Computed values

We ran rev-vdW-DF2 on the H-transfer step from adsorbed BHCl to the Rh(100) surface, BHCl* → BCl* + H* (remark: the saddle is mainly another motion than the bond's breaking) and found that its B-H bond length in the transition state (breaking bond) is 1.23 Å, its magnitude of the imaginary frequency at the transition state in the rigid-slab approximation is 353 cm-1, its net QTAIM charge on the adsorbate in the transition state is -0.05 e and its change in forward activation energy on including zero-point energy is -0.04 eV.